Computed values

Task: estimate the DFT-r2SCAN result for Zn in the fcc-Cu Σ9(111)/(1̄1̄5)[11̄0] asymmetric tilt GB (Cu substitutional site, 1.0 Å off the boundary plane, 1 solute/1.00 nm²) (remark: this method missed its lab check).
Answer: segregation energy ΔE_seg from a bulk Cu substitutional site (negative if bound) -0.09 eV

Q: What does DFT-r2SCAN give for Ga at the coincidence interface of Cu(111) with Ta-terminated WC-type TaN(0001) (substituting on the most compressed Cu site, one solute atom per 0.66 nm², matched at 4:3 surface cells, rotated by 30°, TaN strained by -0.6% and -0.6%) (remark: not checked against measurements; an idealized interface, with no sites tried inside the TaN)?
A: The segregation energy ΔE_seg from a bulk Cu substitutional site (negative if bound) is -0.04 eV.